DFT results

With DFT-LDA, we obtain for Mo2Re2S5Te2Se (Pm) (remark: doubtful: it includes the strain energy of another functional's geometry) a mixing energy relative to Mo2Re2S5Te3 and Mo2Re2S5Se3 in the Pm structure of -5.575 meV/atom.